1. a-In–Ga–Zn–O with cation ratio In:Ga:Zn = 2:3:1, O atom (bonded to 1 In and 2 Ga; to 2 In and 2 Ga without the defect; 2.33 Å from the defect) at an O vacancy holding one H (charge -1; as H on metal; the missing O was bonded to 2 In and 2 Ga; nearest metals Ga at 1.8 Å, In at 2.4 Å, Ga at 2.5 Å, In at 3.1 Å and In at 3.3 Å): DFT (r2SCAN) (remark: such values missed their lab check; a learned potential made the glass; it may ionize in a larger cell; metals trap two of the electrons, and in HSE06 such forms are almost never as stable as charge +1) ¹⁷O quadrupolar coupling constant C_Q 4.84 MHz, electric field gradient asymmetry parameter 0.35